Calculated properties

| formula | symmetry | system | method | surface formation energy [J/m²] |
|---|---|---|---|---|
| Rb4BeP2 | R-3m | (11-20) surface, 14.4 Å film | PET-MAD-S 1.6 (machine-learned potential) | 0.33 |